Calculations on Al(N(CH₃)₂)3F on Al-terminated D0_23 ZrAl₃(110) with RPBE//rev-vdW-DF2 (remark: the same calculation in rev-vdW-DF2 missed its lab check) yield a ΔEf (vs. Al(s), CH₄(g), NH₃(g), HF(g), H₂(g)) of 4.04 eV.
With HISS, we obtain for interstitial H near the interface of ZrO2/SiO2 on Si(001) (0.4 Å into the amorphous ZrO2 from interface 2, the first interface of SiO2 with ZrO2, bonded to 1 O at charge +1, bonded to 2 Zr at charge -1, Fermi level at the VBM of Si, against H2 molecules) (remark: one site in one model; the H stays a proton, with its electrons on the stack's own atoms; not checked against measurements) a formation energy of the defect with charge q = 0 of 1.19 eV.
With optB88-vdW//rev-vdW-DF2, we obtain for NH₂ adsorbed on a (211) rhodium surface already carrying 1.7 ethylcyclopentadienyl ligands per square nanometer (1.78 nm² cell) (remark: the same calculation in rev-vdW-DF2 missed its lab check on clean surfaces) a formation energy referenced to gas-phase NH₃ and H₂ of -0.91 eV.
Calculations on a-In-Zn-O (In:Zn = 2:1) containing an O_i defect (at a site where it rests at charge 0 as a peroxide ion, with O bonded to In at 2.16 Å, In at 2.36 Å, In at 2.43 Å, In at 2.57 Å, and O bonded to In at 2.20 Å, In at 2.31 Å, Fermi level at the conduction band minimum, against ½O2) with r2SCAN (remark: a learned potential made the glass; not checked against measurements, and a related check on crystals missed; a single hole may be bound too weakly; one site in one model; a lower form of another sort isn't counted) yield a formation energy at charge -1 of 0.48 eV.
Calculations on CH₃CHOH on CH₂CHCH₂/Mo(110) at a precoverage of 2.7 CH₂CHCH₂/nm² (1.12 nm² cell) with RPBE//rev-vdW-DF2 (remark: the same calculation in rev-vdW-DF2 missed its lab check on clean surfaces) yield a formation energy relative to CH₄(g), H₂O(g) and H₂(g) of 2.70 eV and a coverage-induced change in adsorption energy from the clean surface (positive if weaker) of 0.56 eV.
Calculations on CH₂OH/Ru(10-15) precovered with dmpd at a density of 1.2 nm⁻² (1.69 nm² cell, dmpd: 2,4-dimethylpentadienyl) with rev-vdW-DF2 (remark: this method missed its lab check on clean surfaces) yield a formation energy relative to CH₄(g), H₂O(g) and H₂(g) of 0.52 eV.
With HISS, we obtain for V_As near the HfO₂/InAs(001) interface (In-terminated InAs) (1.9 Å into the InAs from interface 1, the upper cation-terminated (001) face of InAs against HfO2, at a site bonded to 4 In, Fermi level at the VBM of InAs, against grey As) (remark: one site in one model; not converged with the cell's size; not checked against measurements) a formation energy of the defect with charge q = +1 of 2.21 eV.
Calculations on self-trapped holes (a peroxide at charge +2) in amorphous In-Ga oxide (In:Ga = 1:5) (on atoms within a few Å of an O site at the top of the valence band, originally bonded to Ga at 1.85 Å, Ga at 1.90 Å, In at 2.23 Å, Fermi level at the conduction band minimum, against the perfect film) with DD-PBE0 (remark: a learned potential made the glass; not checked against measurements, and a related check on crystals missed; a single hole may be bound too weakly; one site in one model) yield a formation energy at charge +1 of 3.12 eV.
Calculations on interstitial H near the Ge(001)/HfO₂ interface (2.3 Å into the Ge from interface 2, the lower (001) face of Ge against HfO2, bonded to 2 Ge at charge +1, bonded to 1 Ge at charge -1, Fermi level at the VBM of Ge, against H2 molecules) with HISS (remark: one site in one model; not checked against measurements) yield a formation energy of the defect with charge q = +1 of 0.97 eV and a formation energy of the defect with charge q = 0 of 1.55 eV.
With rev-vdW-DF2, we obtain for CH₂C(CH)N on Al/Cu-terminated η2-CuAl(001) (axis setting b < c < a) (remark: this method missed its lab check; the surface itself rearranges) a formation energy relative to CH₄(g), NH₃(g) and H₂(g) of 3.51 eV.
With HISS, we obtain for Si substituting for C close to the interface between Al₂O₃ and 4H-SiC(0001) (0.5 Å into the 4H-SiC from interface 2, the C face, (000-1), of 4H-SiC against Al2O3, at a site bonded to 1 O + 3 Si, Fermi level at the VBM of 4H-SiC, against Si and graphite) (remark: one site in one model; not checked against measurements) a formation energy of the defect with charge q = +2 of -0.08 eV and a formation energy of the defect with charge q = 0 of 0.90 eV.
With HSE06 (relaxed in HSE06), we obtain for Cl_i in amorphous InGaZnO₄ with a low mass density of 5.24 g/cm³ (at a site where it rests at charge -1 as a chloride ion, with Cl bonded to Zn at 2.52 Å, In at 2.70 Å, In at 2.87 Å, Fermi level at the conduction band minimum, against ½Cl2) (remark: a learned potential made the glass; not checked against measurements; one site in one model; includes a lasting rearrangement of the glass) a formation energy at charge -1 of -1.48 eV.
With optB88-vdW//rev-vdW-DF2, we obtain for Al(CH₃)₃I on the θ-CuAl₂(101) surface terminated by Al and Cu (remark: the same calculation in rev-vdW-DF2 missed its lab check) a formation energy relative to Al(s), CH₄(g), HI(g) and H₂(g) of -0.53 eV.
Calculations on SiH3SiH2SiH2 adsorbed on Si-terminated IrSi(011) (axes b < a < c) precovered with 5.1 F per nm² (1.57 nm² cell) with rev-vdW-DF2 (remark: this method missed its lab check on clean surfaces) yield a formation energy referenced to gas-phase SiH₄ and H₂ of -1.59 eV.
Calculations on C on Si's site near the interface of nitrided SiO2 on 4H-SiC(11-20) (3.7 Å into the 4H-SiC from interface 1, at a site bonded to 4 C, Fermi level at the VBM of 4H-SiC, against graphite and Si) with r2SCAN (remark: one site in one model; not checked against measurements) yield a formation energy of the defect with charge q = +1 of 4.24 eV, a formation energy of the defect with charge q = 0 of 4.16 eV, a formation energy of the defect with charge q = -1 of 6.77 eV and a formation energy of the defect with charge q = -2 of 9.80 eV.
Calculations on SiCl₃ adsorbed on a silicon-terminated NiSi₂(111) slab precovered with 5.2 chlorine atoms per nm² (1.15 nm² cell) with RPBE//rev-vdW-DF2 (remark: the same calculation in rev-vdW-DF2 missed its lab check on clean surfaces) yield a formation energy relative to HCl(g), SiH₄(g) and H₂(g) of -1.50 eV and a coverage-induced change in adsorption energy from the clean surface (positive if weaker) of 0.81 eV.
With HSE06, we obtain for an As vacancy near the interface of Al2O3 on cation-terminated In0.5Ga0.5As(001) (4.9 Å into the In0.5Ga0.5As from interface 1, the upper cation-terminated (001) face of In0.5Ga0.5As against Al2O3, at a site bonded to 2 Ga + 2 In, Fermi level at the VBM of In0.5Ga0.5As, against grey As) (remark: one site in one model; the defect moves or rebonds away from this site; not checked against measurements) a formation energy of the defect with charge q = -3 of 5.95 eV.
Calculations on a germanium vacancy (V_Ge) near the interface of SiO₂ with (001)-oriented Si₀.₅Ge₀.₅ biaxially strained to match silicon (4.9 Å into the Si0.5Ge0.5 from interface 2, at a site bonded to 2 Ge + 2 Si, Fermi level at the VBM of Si0.5Ge0.5, against Ge) with HSE06 (remark: one site in one model; not converged with the cell's size; not checked against measurements) yield a formation energy of the defect with charge q = +1 of 3.52 eV and a formation energy of the defect with charge q = -1 of 3.45 eV.
With HISS, we obtain for V_O near the a-HfO₂/1L-WS₂ interface (1.6 Å into the amorphous HfO2 from interface 2, at a site bonded to 3 Hf, Fermi level at the VBM of monolayer WS2, against O2 molecules) (remark: one site in one model; not checked against measurements) a formation energy of the defect with charge q = 0 of 6.07 eV.
With optB88-vdW//rev-vdW-DF2, we obtain for cyclo-CH₂CH₂CH₂CH₂CH₂CH adsorbed on the Al/Ru-terminated RuAl(110) surface (remark: the same calculation in rev-vdW-DF2 missed its lab check) a formation energy referenced to gas-phase CH₄ and H₂ of 3.92 eV.
Calculations on a near-interface V_Mo in a-SiO₂/1L MoS₂ (3.1 Å into the monolayer MoS2 from interface 1, at a site bonded to 6 S, Fermi level at the VBM of monolayer MoS2, against bcc Mo) with HISS (remark: one site in one model; includes a wider rearrangement of the stack; the carrier is trapped on other atoms nearby; a broken-symmetry spin state; a hybrid's energy for a metal is a doubtful reference; not checked against measurements) yield a formation energy of the defect with charge q = -1 of 8.92 eV and a formation energy of the defect with charge q = -2 of 10.39 eV.
With optB88-vdW//rev-vdW-DF2, we obtain for cyclo[C(CH₂CH)CHCHCHCH](ads) on Ir(100) (remark: the same calculation in rev-vdW-DF2 missed its lab check) a formation energy referenced to gas-phase CH₄ and H₂ of 4.37 eV.
Calculations on N_O near the Al₂O₃/Al₀.₂₅Ga₀.₇₅N(0001) interface (2.8 Å into the amorphous Al2O3 from interface 1, the Ga face, (0001), of Al0.25Ga0.75N against Al2O3, at a site bonded to 4 Al, Fermi level at the VBM of Al0.25Ga0.75N, against N2 molecules and O2 molecules) with HSE06 (remark: one site in one model; includes a wider rearrangement of the stack; its depth differs with its charge; not checked against measurements) yield a formation energy of the defect with charge q = +1 of 3.38 eV.
Calculations on a Ge vacancy near the interface of GeO2 on Ge(001) (7.9 Å into the Ge from interface 1, at a site bonded to 4 Ge, Fermi level at the VBM of Ge, against Ge) with HSE06 (remark: one site in one model; not checked against measurements) yield a formation energy of the defect with charge q = 0 of 3.09 eV.